Simulation summary

Calculations on Ta3PtGe2C (Fd-3m) with r2SCAN yield a ΔE_f of -0.45 eV atom⁻¹.

Calculations on Re4MnC3 (P-6m2) with r2SCAN yield a ΔE_f of 0.01 eV atom⁻¹.

Calculations on Cs2NaAs (P6_3/mmc) with r2SCAN+rVV10 yield a ΔE_f of -0.49 eV atom⁻¹.

Calculations on Cd2Au2O7 (Imma) with r2SCAN yield a ΔE_f of -0.46 eV atom⁻¹.

Calculations on MgHfAs2 (Fd-3m) with r2SCAN yield a ΔE_f of -0.94 eV atom⁻¹.

With r2SCAN, we obtain for KBaCeTaO6 (F-43m) a ΔE_f of -3.19 eV atom⁻¹.

Calculations on cubic Ca2Sn (Fm-3m) with r2SCAN+rVV10 yield a ΔE_f of -0.76 eV atom⁻¹.

Calculations on Cs4Ta2Ni3Zn2As7 (P-4m2) with r2SCAN+rVV10 yield a ΔE_f of -0.53 eV atom⁻¹.

Calculations on V5N6 (P63/mcm) with r2SCAN-L yield a ΔE_f of -1.13 eV atom⁻¹.

With r2SCAN+U, we obtain for Sm2MnRhO6 (P2_1/c) a ΔE_f of -2.74 eV atom⁻¹.

With r2SCAN+rVV10, we obtain for In3Mo2Te4Se3 (P-6) a ΔE_f of -0.46 eV atom⁻¹.

Calculations on CuBS2 (Pna21) with r2SCAN yield a ΔE_f of -0.44 eV atom⁻¹.